Calculated properties

TASK gives a Si vacancy with added H near the interface of SiO2 on the polar faces of 4H-SiC (0.7 Å into the 4H-SiC from interface 1, the Si face, (0001), of 4H-SiC against SiO2) (remark: one site in one model; a broken-symmetry spin state; the same calculation in HSE06 missed its lab check) a (-1/-2) charge transition level above the VBM of 4H-SiC of 1.51 eV.